Calculated properties

crystal, symmetry, case, theory, remark, result
Y2CoWO6, R-3, no spin, DFT-r2SCAN, doubtful, lattice parameter c 12.15 Å
NbSn2PtTe7Se, "Pm, No. 6", -0.75% [001] uniaxial strain, DFT-PBEsol, -, density of states N(E) averaged over approximately EF ± 0.4 eV 0.555 states/eV per atom; strain energy 0.330 meV/atom; applied uniaxial stress (σ > 0 for tension) -0.462 GPa
Ba2BiSb3Se8, "Cm, No. 8", -, r²SCAN+D3(BJ), -, harmonic mean of the directional hole effective masses 0.596 m_e
LuAuSnS3, "Cmcm, No. 63", -, DFT-PBEsol, -, harmonic mean of the directional hole effective masses 0.364 m_e
Pd2AuAgSn4, "P-3m1, No. 164", +1% [0001] uniaxial strain, PET-OMat-S (machine-learned potential), -, mean atomic volume 22.4 Å³ per atom
Ga3Al5P7As, R3m, -, MACE-MPA-0 (machine-learned potential), -, enthalpy of formation -0.53 eV/atom
TiSnS2Se2, "C2/m, No. 12", -, rVV10, -, mean atomic volume 23.4 Å³ per atom
HfBi, P213, -, PET-OMAD-S (machine-learned potential), -, mean atomic volume 23.3 Å³ per atom
PtZrMoSe6, P3m1, -, r²SCAN+SOC, -, density of states N(E) averaged over approximately EF ± 0.2 eV 0.216 states/eV per atom
BiGaSO6, "P312, No. 149", -, DFT-HSE06, doubtful: two programs disagree under PBEsol, calculated Eg 3.86 eV
Pt2NiAgAl6, "P3m1, No. 156", -, MACE-MPA-0 (machine-learned potential), -, elastic tensor component C44 60.33 GPa; Poisson's ratio (Voigt–Reuss–Hill average) 0.299; aggregate compressional wave velocity VP 5.312 km s⁻¹; polycrystalline transverse sound velocity 2.845 km s⁻¹; Debye temperature ΘD from the average sound velocity 375.9 K
Hf2PdSi2, C2/m, -, DFT-r2SCAN, -, density of states N(E) averaged over approximately EF ± 0.2 eV 0.374 states/eV per atom; Voigt–Reuss–Hill shear modulus 86.86 GPa; E_Hill 222.9 GPa; Poisson's ratio (Voigt–Reuss–Hill average) 0.283; aggregate compressional wave velocity VP 5.250 km s⁻¹; polycrystalline transverse sound velocity 2.887 km s⁻¹
InVO4, "I41/a, No. 88", +3% [100]/[001] shear strain, DFT-PBEsol, doubtful, harmonic mean of the directional hole effective masses 1.857 m_e
Ta2Ru5Co, P4/mmm, -1.5% biaxial strain in the (100) plane, DFT-PBEsol, -, density of states N(E) averaged over approximately EF ± 0.2 eV 1.116 states/eV per atom; strain energy 8.130 meV/atom; mean in-plane stress σ∥ (positive = tensile) -6.056 GPa
NbCoGe, "Pnma, No. 62", +2.25% [001] uniaxial strain, DFT-r2SCAN, -, density of states N(E) averaged over approximately EF ± 0.4 eV 0.553 states/eV per atom; strain energy 5.273 meV/atom; applied uniaxial stress (σ > 0 for tension) 5.344 GPa
Cr2CuN, "Pmmn, No. 59", -, DFT-PBEsol, -, enthalpy of formation -0.22 eV/atom